First-principles data

Calculations on diffusion of Y along the Rh(111)–α-Al2O3(0001) coincidence boundary, Al2O3 being Al-terminated (commensurate 3:1 interface supercell, rotated 30°, Al2O3 strained -2.2%/-2.2%) with RPBE (remark: the same calculation in r2SCAN missed its lab check; an idealized interface; the cell's two interfaces act on each other across the thin layer) yield an energy penalty for substitutional occupancy by Y relative to its most stable state there of 0.08 eV and an energy of substitutional Y paired with an Rh-site vacancy, relative to the lowest-energy Y state there of 0.00 eV.